With rev-vdW-DF2, we obtain for NH3 on Ru(0001) with 9.8 preadsorbed NH per nm² (1.02 nm² cell) (remark: the layer rearranges into a higher form than its reference, and a lower one may exist) a shortest bond from adsorbate N to surface Ru of 2.21 Å and a N-H bond length within the adsorbate of 1.02 Å.